Calculated properties

We ran r2SCAN ΔSCF on r2SCAN+rVV10 geometries on a surface Ni atom (bonded to 4 Si, and to F of the adsorbate; 0.2 Å above the adsorbate-free surface's top heavy atom) beside reacted MoF6 (split into F4Mo (on Ni and Si) and 2 × F (on Si)) on clean NiSi(010) (Pnma setting, b the shortest axis) (coverage 0.89 per nm²) (remark: its lab check passed, but had no case like this; the thin slab distorts; the surface is metastable, as it has a lower form; other products may be lower) and found that its Ni 2p3/2 CLS relative to the substrate component is -0.63 eV, its Ni 2p3/2 initial-state shift vs. the substrate line is -0.51 eV and its final-state term of ΔE<sub>B</sub>(Ni 2p3/2) relative to the substrate peak is -0.12 eV.